DFT results

## CoPtGe [F-43m, #216], on the lattice of RhPtGe
r²SCAN results
density of electronic states g(E) within roughly 0.2 eV on either side of the Fermi level: 0.789 states/eV per atom
average electron speed at the Fermi level: 4.642 10⁵ m/s
spin polarization near the Fermi level: -42.35 %
largest local magnetic moment (spin contribution): 1.342 μ_B

## Ta6IrPd [I4/mmm, #139]
HSE12s results
density of electronic states g(E) within roughly 0.2 eV on either side of the Fermi level: 0.731 states/eV per atom

## MoPtAl2 [P4/mmm], -3% biaxial strain in the (001) plane
r2SCAN-L results
density of electronic states g(E) within roughly 0.2 eV on either side of the Fermi level: 0.747 states/eV per atom
average electron speed at the Fermi level: 2.833 10⁵ m/s
energy relative to the unstrained structure: 10.93 meV/atom
mean in-plane stress (negative in compression): -4.496 GPa

## Cr3N [P6_322, #182]
revTPSS results
density of electronic states g(E) within roughly 0.2 eV on either side of the Fermi level: 0.953 states/eV per atom

## AlCoRhNi [Pmmm]
LDA results
density of electronic states g(E) within roughly 0.2 eV on either side of the Fermi level: 1.414 states/eV per atom
average electron speed at the Fermi level: 2.244 10⁵ m/s
spin polarization near the Fermi level: -22.04 %
largest local magnetic moment (spin contribution): 1.032 μ_B

## InVO2 [R-3m, #166], +4.5% shear strain between [0001] and [1-100]
HSE06 results
density of electronic states g(E) within roughly 0.2 eV on either side of the Fermi level: 0.034 states/eV per atom
spin polarization near the Fermi level: -23.80 %
largest local magnetic moment (spin contribution): 1.667 μ_B
energy relative to the unstrained structure: 3.528 meV/atom
shear stress component: 1.886 GPa

## InAg4Sn [C2/m, #12], on the lattice of AuAg4Sn
PBEsol+SOC results
density of electronic states g(E) within roughly 0.2 eV on either side of the Fermi level: 0.297 states/eV per atom

## IrPt3 [P4/mmm]
PBEsol+SOC results
density of electronic states g(E) within roughly 0.2 eV on either side of the Fermi level: 1.547 states/eV per atom